Simulation summary

formula  space group  case  method  result
Hf<sub>3</sub>Ti<sub>2</sub>In<sub>3</sub>  P6<sub>3</sub>/mcm  -  MS1  N(E) within ~0.4 eV of E<sub>F</sub> 0.996 states/eV per atom
(11-20) Mo<sub>4</sub>GaGeC<sub>2</sub> surface  P-6m2  7.7 Å slab  HSE  work function φ 4.2 eV
(100) In<sub>2</sub>GaAlTe<sub>4</sub> surface  C2  17.6 Å slab  vdW-DF2  E<sub>vac</sub> − E<sub>CBM</sub> 4.4 eV
(100) KBiO<sub>2</sub> surface  C2/c  6.4 Å slab  HSE  theoretical energy band gap 3.4 eV
VNiGe  P2<sub>1</sub>/m  -  DFT-LDA  N(E) within ~0.2 eV of E<sub>F</sub> 0.603 states/eV per atom
Mg3RhPt2  P-3m1  Ca substituting for Mg (next to 4 Pt and 4 Rh), 1 in 24  DFT-LDA  N(E) within ~0.4 eV of E<sub>F</sub> 0.254 states/eV per atom
(100) La<sub>2</sub>SbTe<sub>3</sub> surface  P4/nmm  11.1 Å slab  GGA-PBEsol  γ<sub>surf</sub> 0.8 J/m²
HfZrS<sub>3</sub>Te  Pm  -  HSE06+D3  theoretical minimum vertical band gap 0.694 eV